Computed values

Calculations on Hf2Nb2Fe4Ge3Si4 (I4/mmm) with r2SCAN meta-GGA yield a mass density of 8.55 g/cm³, a decomposition energy (negative if stable) of 28 meV per atom, a crystal binding energy relative to isolated atoms of 5.45 eV/atom and a Fermi-level density of states of 0.48 per eV per atom.
With r2SCAN+U, we obtain for Cu2CdMn(AsO4)2 (#12) a mass density of 5.60 g/cm³ and a decomposition energy (negative if stable) of 22 meV per atom.